DFT results

Formula  Symmetry  Method  Calculated band gap E_g [eV]
Li1 O3 U1  R-3c, rhombohedral  DFT-HSE06  3.43